Computed values

With PBEsol on HSE06 bands, we obtain for electrons in the conduction band of calcium fluoride in Fm-3m a 300 K drift mobility of 36 cm²/Vs, a weighted mobility μ<sub>w</sub> at room temperature of 15 cm²/Vs, a diffusion constant at room temperature of 0.93 cm²/s, a momentum relaxation time at room temperature of 12 fs, a percent of resistivity from LA and TA phonons (rounded to the nearest 5%) of 0.00 and a 300 K effective mass for conductivity calculations of 0.57 m0.
With PBEsol + spin-orbit coupling, we obtain for Ca2Pt2Ga in C2/c a relative increase in electrical resistivity with temperature at room temperature of 0.35 % per K, a resistivity ρ at T = 77 K of 9.4 μΩ-cm, a ρ<sub>wire</sub> (8 nm, 300 K, best of three axes) of 72 μΩ-cm, a current-weighted average electron MFP ⟨ℓ⟩ at room temperature of 11 nm, a Drude lifetime τ<sub>D</sub> at room temperature of 21 fs and a carrier thermal conductivity at room temperature according to the Wiedemann–Franz law of 14 W m-1 K-1.
With DFT-r2SCAN, we obtain for rubidium barium molybdenum oxide (Rb<sub>2</sub>BaMo<sub>2</sub>O<sub>8</sub>) in R-3m (remark: has imaginary modes) a high-frequency dielectric constant ε<sub>∞</sub> of 2.93, a refractive index of 1.71, a linear birefringence of 0.048, a reflectance in the transparent region below the gap of 0.069, an electronic polarizability volume of 22.1 Å³ per formula unit and an ω<sub>LO</sub>,max of 931 1/cm.
Calculations on barium iridium oxide (Ba<sub>4</sub>IrO<sub>6</sub>) in R-3c with DFT-r2SCAN yield a magnetic moment of 0.00 μB/atom.
Calculations on valence-band holes in silver scandium indium oxide (Ag<sub>2</sub>ScInO<sub>4</sub>) in P-3m1 with r2SCAN + spin-orbit coupling (remark: The undoped crystal's own electrons and holes change the coefficient by 10 μV/K or more up to 10¹⁸ per cm³ at 900 K, and the second set's often at heavier doping and lower temperature too. Those values hang on the gap, and on giving electrons and holes the same relaxation time. r2SCAN usually makes a gap too narrow. HSE06 gives these bands a gap of 2.16 eV) yield an absolute Seebeck coefficient S(T = 900 K) at doping level N = 1e+18 cm⁻³ of 780 μV K⁻¹, an absolute Seebeck coefficient S(T = 900 K) at doping level N = 1e+19 cm⁻³ of 629 μV K⁻¹, an absolute Seebeck coefficient S(T = 900 K) at doping level N = 1e+20 cm⁻³ of 431 μV K⁻¹ and an absolute Seebeck coefficient S(T = 900 K) at doping level N = 1e+21 cm⁻³ of 236 μV K⁻¹.
Calculations on strontium calcium oxide (SrCa<sub>2</sub>O<sub>3</sub>) in P-3m1 with DFT-r2SCAN yield a Fröhlich polaron constant α of conduction electrons of 2.41, a conduction-band polaron binding energy of 163 meV, a polaron mass for electrons of 0.94 m0, a hole Fröhlich coupling constant of 3.91, an E<sub>bind</sub> of the hole polaron of 271 meV and a polaron-renormalized hole effective mass of 3.7 m0.
Calculations on lithium calcium ruthenium oxide (LiCa<sub>3</sub>RuO<sub>6</sub>) in R-3c with DFT-r2SCAN yield a distance between the nearest ruthenium and oxygen atoms of 1.95 Å, a distance between the nearest lithium and oxygen atoms of 2.21 Å and a distance between the nearest calcium and oxygen atoms of 2.32 Å.
With r2SCAN+U+rVV10 and HSE06, we obtain for cesium iron bromide (Cs<sub>3</sub>FeBr<sub>5</sub>) in I4/mcm a high-frequency dielectric constant ε<sub>∞</sub> of 2.88, an ionic contribution to the dielectric constant of 3.18, a refractive index of 1.70, a linear birefringence of 0.019, a reflectance in the transparent region below the gap of 0.067 and an electronic polarizability volume of 31.5 Å³ per formula unit.
With DFT-r2SCAN, we obtain for yttrium nickel phosphide (YNi<sub>4</sub>P<sub>2</sub>) in P4<sub>2</sub>/mnm a plasma energy ħω_p along a of 2.4 eV and a ħω_p,c of 3.0 eV.
Calculations on barium yttrium oxide (Ba<sub>2</sub>Y<sub>2</sub>O<sub>5</sub>) in P4/mmm with DFT-HSE06 yield a high-frequency dielectric constant ε<sub>∞</sub> of 3.71, a refractive index of 1.93, a linear birefringence of 0.016, a reflectance in the transparent region below the gap of 0.100 and an electronic polarizability volume of 18.4 Å³ per formula unit.
Calculations on MgCdTe2 in Pmn21 with r2SCAN+rVV10 and r2SCAN (remark: signs depend on the cell's orientation) yield a piezoelectric tensor component e<sub>15</sub> of -0.10 C/m², a piezoelectric tensor component e<sub>24</sub> of -0.10 C/m², a piezoelectric tensor component e<sub>31</sub> of -0.12 C/m², a piezoelectric tensor component e<sub>32</sub> of -0.11 C/m² and a piezoelectric tensor component e<sub>33</sub> of 0.17 C/m².
Calculations on praseodymium(III) bromide in P6<sub>3</sub>/m with r2SCAN+rVV10 yield a distance between the nearest praseodymium and bromine atoms of 3.07 Å.